Computed values

Compound; Symmetry; Case; Method; Remark; Result
monoclinic Hg4 Se1 Te4 Zn1; Cm, No. 8; lattice fixed to that of Cd4ZnSeTe4; r²SCAN; -; "isotropic shear modulus μ (Hill approximation) 15.35 GPa; VRH Young's modulus 41.35 GPa; Poisson's ratio (Hill) 0.347; longitudinal sound speed in the polycrystalline material 2.961 km/s; S-wave velocity of the polycrystalline material 1.435 km/s; elastic-constant Debye temperature TD 150.5 K"
TlInS; C2/m; -; PET-MAD-S 1.6 (machine-learned potential); -; "isotropic shear modulus μ (Hill approximation) 9.74 GPa; VRH Young's modulus 25.96 GPa; Poisson's ratio (Hill) 0.333; longitudinal sound speed in the polycrystalline material 2.373 km/s; S-wave velocity of the polycrystalline material 1.187 km/s; elastic-constant Debye temperature TD 130.3 K"
trigonal Bi1 Br6 Cd1 Rb1; P312, No. 149; lattice fixed to that of CsCdBiBr6; WC; doubtful: it relaxed to a cell whose proportions differ from the given one's by over 8%; "isotropic shear modulus μ (Hill approximation) 4.53 GPa; stiffness matrix element C44 4.48 GPa"
tetragonal As1 In5 Sb4; I-4, No. 82; -; SevenNet-0+D3(BJ) (machine-learned potential); -; "isotropic shear modulus μ (Hill approximation) 11.46 GPa; VRH Young's modulus 31.57 GPa; stiffness matrix element C11 56.18 GPa; stiffness matrix element C12 35.05 GPa; stiffness matrix element C13 36.96 GPa; stiffness matrix element C33 55.16 GPa"
rhombohedral Ge1 S4 Se1 Sn4; R3m, No. 160; -; PET-OMat-S (machine-learned potential); -; "isotropic shear modulus μ (Hill approximation) 18.29 GPa; VRH Young's modulus 46.86 GPa; stiffness matrix element C11 74.77 GPa; stiffness matrix element C12 22.74 GPa; stiffness matrix element C13 27.85 GPa; stiffness matrix element C33 35.22 GPa"
LuRu; Pm-3m; -; PET-OMat-S (machine-learned potential); -; "isotropic shear modulus μ (Hill approximation) 44.37 GPa; VRH Young's modulus 118.9 GPa; stiffness matrix element C11 205.9 GPa; stiffness matrix element C12 82.03 GPa; stiffness matrix element C44 35.41 GPa; Poisson's ratio (Hill) 0.339"
rhombohedral Co2 Mg1 Mn1; R-3m, No. 166; lattice fixed to that of MgMnRh2; PET-OMat-S (machine-learned potential); -; "isotropic shear modulus μ (Hill approximation) 15.60 GPa; VRH Young's modulus 42.64 GPa; Poisson's ratio (Hill) 0.366; longitudinal sound speed in the polycrystalline material 3.588 km/s; S-wave velocity of the polycrystalline material 1.647 km/s; elastic-constant Debye temperature TD 228.1 K"
monoclinic B2 C2 La3 O2; C2/m, No. 12; -; MACE-MPA-0 (machine-learned potential); -; "isotropic shear modulus μ (Hill approximation) 45.99 GPa; VRH Young's modulus 119.2 GPa; Poisson's ratio (Hill) 0.296; longitudinal sound speed in the polycrystalline material 5.126 km/s; S-wave velocity of the polycrystalline material 2.760 km/s; elastic-constant Debye temperature TD 371.1 K"
monoclinic Ag2 Ba3 Sb4; C2/m, No. 12; -; GGA-PBEsol; -; "isotropic shear modulus μ (Hill approximation) 19.52 GPa; VRH Young's modulus 50.13 GPa; Poisson's ratio (Hill) 0.284; longitudinal sound speed in the polycrystalline material 3.168 km/s; S-wave velocity of the polycrystalline material 1.740 km/s; elastic-constant Debye temperature TD 182.1 K"
tetragonal Ba2 O5 Sc2; P4/mmm, No. 123; under 20 GPa; rigid-ion Morse (force field); -; "isotropic shear modulus μ (Hill approximation) 66.07 GPa; VRH Young's modulus 179.0 GPa; stiffness matrix element C11 358.0 GPa; stiffness matrix element C12 240.4 GPa; stiffness matrix element C13 127.6 GPa; stiffness matrix element C33 237.9 GPa"
CoNi5Al2; I4/mmm; -; EAM (force field); -; "isotropic shear modulus μ (Hill approximation) 42.43 GPa; VRH Young's modulus 113.5 GPa; stiffness matrix element C11 186.8 GPa; stiffness matrix element C12 59.85 GPa; stiffness matrix element C13 101.2 GPa; stiffness matrix element C33 146.7 GPa"
rhombohedral Cd3 Hg1 S2 Te2; R3m, No. 160; -; r²SCAN; doubtful: differences from other cells or methods may come from unequal k-meshes, smearings or other settings; "isotropic shear modulus μ (Hill approximation) 14.60 GPa; VRH Young's modulus 39.73 GPa; stiffness matrix element C11 71.96 GPa; stiffness matrix element C12 36.69 GPa; stiffness matrix element C13 33.15 GPa; stiffness matrix element C33 78.32 GPa"